First-principles data

Sr2PbSb2 (space group Cmc21); vdW-DF-cx (remark: doubtful); me*: 0.36 m_e
CoPtSi2 (space group Pmc21); rVV10; calculated bandgap: 0.00 eV
CsTl2NbTe4 (space group I-42m); r²SCAN (remark: doubtful); me*: 1.02 m_e
LaCoAs (space group I41md), in the unit cell of LaPtAs; r²SCAN; calculated bandgap: 0.00 eV
Zn2ScPN4 (space group I-4), in the unit cell of Zn2GaPN4; PBEsol; bulk modulus K: 229 GPa
Cs2LiTiCl6 (space group P-3m1); r²SCAN; V/N: 27.8 Å³ per atom
Au2WS4 (space group I-42m); r2SCAN+rVV10; harmonic mean of the directional hole effective masses: 0.582 m_e; modulus of rigidity (Hill average): 20.61 GPa; E_VRH: 51.27 GPa; elastic tensor component C11: 117.3 GPa; elastic tensor component C12: 21.40 GPa
Fe3Al5 (space group P4/mmm); r²SCAN; modulus of rigidity (Hill average): 120.3 GPa; E_VRH: 291.5 GPa; elastic tensor component C11: 312.5 GPa; elastic tensor component C12: 109.6 GPa; elastic tensor component C13: 111.4 GPa; elastic tensor component C33: 239.1 GPa
Sc2MgGeO5 (space group P3m1); rev-vdW-DF2; me*: 1.39 m_e
Pd7Ge4 (space group Imm2); r²SCAN; V/N: 15.4 Å³ per atom
MnCu4In (space group F-43m), spins up-up-down-down; PBEsol; net magnetic moment μ: 0.00 Bohr magnetons per atom
InAl2P3 (space group C2/m), pressurized to 1.5 GPa; LDA (remark: doubtful); me*: 0.22 m_e
C12H12N2Te2 (space group P-1); PBEsol+D3(BJ); calculated lowest direct bandgap: 1.403 eV
red lead (Pb3O4) (space group Pbam), uniaxial [100] strain of +1%, laterally clamped; HSE06; calculated lowest direct bandgap: 2.639 eV; harmonic mean of the directional hole effective masses: 0.730 m_e
cubic perovskite barium titanate, under biaxial strain of -2.4% in the (001) plane, other dimensions fixed; LDA; me*: 0.54 m_e; vs measured: unstrained BaTiO3 (P4mm): electron mass 6.5 m_e
Ca2SbH (space group P4/nmm); PET-OMat-S (machine-learned potential); bulk modulus K: 41 GPa